Calculated properties

- SbIO6 (R3): HSE calculated band gap 4.0 eV
- NaAlSe2 (I4/mcm): r²SCAN electronic permittivity by r2SCAN 5.08
- Li2FeO3 (C2/m): r2SCAN+U largest atomic moment 3.35 μB, magnetisation 0.00 T, size of the spin polarisation at Fermi level 0.0 %, lead of parallel spins over the best other order -14 meV per magnetic atom
- TiWRe2 (Fm-3m): r2SCAN, Reuss's bound at 300 K Reuss bulk modulus at 300 K by r2SCAN 298 GPa
- KMoAsO6 (P312), gap: G0W0, wavelength: 589, thickness: 500: G0W0@r2SCAN calculated band gap by G0W0 to which the spectrum is moved 3.42 eV
- double perovskite Ba2ScNbO6 (Fm-3m): HSE calculated band gap 4.2 eV
- ThGa2 (P6/mmm): GGA-PBEsol resistivity at 300 K of a square wire 8 nm wide 51.4 μΩ cm
- SrLaPd2H4 (P4/mmm): r²SCAN volume 14 Å³ per atom
- Cs2O2 (Immm): HSE formation energy -1.0 eV per atom; vs observed: formation enthalpy = -497.87 kJ/mol (298.15 K)
- Ti20Al12N13 (P3m1): r²SCAN spin polarisation of the current, negative for the minority spin 0.0 %, lowest plasma frequency of any direction 0.12 eV, highest plasma frequency of any direction 3.62 eV, resistivity times mean free path 21.8 10⁻¹⁶ Ω m², resistivity times mean free path, along the best axis 14.5 10⁻¹⁶ Ω m², root-mean-square Fermi velocity 3.29 10⁵ m/s
- pyrophanite (MnTiO3) (R-3): r2SCAN+U largest atomic moment 4.15 μB, magnetisation 0.00 T, lead of parallel spins over the best other order -29 meV per magnetic atom; vs observed: ordered moment = 4.6 μB (for Mn, neutron diffraction)
- LuSc(BO3)2 (R-3): DD-r2SCANH with spin-orbit coupling calculated band gap 8.2 eV